Simulation summary

Q: What does vdW-DF2 give for BaZn2Al5(010) (Immm) (11.0 Å thick) (remark: doubtful)?
A: The density of states within about 0.2 eV of the Fermi level is 0.421 states/eV per atom.

Task: estimate the r²SCAN+SOC result for PtZnIn (F-43m).
Answer: density of states within about 0.2 eV of the Fermi level 0.388 states/eV per atom and mean Fermi velocity 10.30 10⁵ m/s